Q: What does GW (G₀W₀@PBEsol) give for Cu2SiO3 in Cmc21?
A: The calculated smallest direct gap is 2.901 eV.

Task: estimate the HSE06 result for KAg₂VO₄ in I4̄2m, #121.
Answer: calculated smallest direct gap 3.105 eV

Q: What does HISS give for a sheet of PbSnS2 in P21/c (3 layers)?
A: The calculated smallest direct gap is 2.059 eV.

Task: estimate the LDA result for a sheet of In₃Ga₃SSe₅ in Cm, #8 (1 layer).
Answer: calculated smallest direct gap 1.556 eV

Task: estimate the HSE12 result for ordered PbS₀.₇₅Se₀.₂₅ in Pmmn, #59.
Answer: calculated smallest direct gap 1.012 eV

Task: estimate the HSE06 result for CdSiN₂ in I4̄2d, #122.
Answer: calculated smallest direct gap 3.614 eV

Q: What does HSE06 give for an ordered MgS₀.₈Se₀.₂(100) slab in I4/mmm, #139 (3.7 Å film)?
A: The calculated smallest direct gap is 2.652 eV.

Task: estimate the HISS result for a Ga₂GeTe(110) slab in I4̄2d, #122 (12.6 Å film).
Answer: calculated smallest direct gap 1.564 eV